Mo2AgLaO8 (No. 164) by DFT-r2SCAN -> field gradient Vzz (Mo) 1.63 ×10²¹ V/m², field gradient's asymmetry (Mo) 0.00, quadrupole coupling size (Mo) 0.869 MHz, highest NQR line (Mo) 0.261 MHz
Al2ZnPt4La (No. 166) by DFT-r2SCAN -> field gradient Vzz (La) -8.66 ×10²¹ V/m², field gradient's asymmetry (La) 0.00, quadrupole coupling size (La) 43.1 MHz, highest NQR line (La) 9.24 MHz, field gradient Vzz (Zn) 0.32 ×10²¹ V/m², field gradient's asymmetry (Zn) 0.00
CsPbScI6 (P312) by r²SCAN+rVV10 -> field gradient Vzz (Sc) -0.35 ×10²¹ V/m², field gradient's asymmetry (Sc) 0.00, quadrupole coupling size (Sc) 1.87 MHz, highest NQR line (Sc) 0.401 MHz, field gradient Vzz (I) -19.7 ×10²¹ V/m², field gradient's asymmetry (I) 0.47
SbHSF10 (No. 14) by r²SCAN+rVV10 -> field gradient Vzz (Sb) 5.85 ×10²¹ V/m², field gradient's asymmetry (Sb) 0.96, quadrupole coupling size (Sb) 76.8 MHz, highest NQR line (Sb) 20.4 MHz, field gradient Vzz (H) 3.75 ×10²¹ V/m², field gradient's asymmetry (H) 0.01
AlYBa2O5 (No. 14) by DFT-r2SCAN -> field gradient Vzz (Y) 10.1 ×10²¹ V/m², field gradient's asymmetry (Y) 0.28, field gradient Vzz (Al) -1.16 ×10²¹ V/m², field gradient's asymmetry (Al) 0.57, quadrupole coupling size (Al) 4.10 MHz, highest NQR line (Al) 1.16 MHz
InSr (No. 139) by DFT-r2SCAN -> field gradient Vzz (In) -0.78 ×10²¹ V/m², field gradient's asymmetry (In) 0.57, quadrupole coupling size (In) 14.7 MHz, highest NQR line (In) 2.38 MHz
PtK2C2 (No. 164) by DFT-r2SCAN -> field gradient Vzz (K) 2.69 ×10²¹ V/m², field gradient's asymmetry (K) 0.00, quadrupole coupling size (K) 3.93 MHz, highest NQR line (K) 1.96 MHz, field gradient Vzz (C) -4.61 ×10²¹ V/m², field gradient's asymmetry (C) 0.00
Re2Nd4O11 (No. 86) by DFT-r2SCAN -> field gradient Vzz (Re) 33.0 ×10²¹ V/m², field gradient's asymmetry (Re) 0.13, quadrupole coupling size (Re) 1547 MHz, highest NQR line (Re) 462 MHz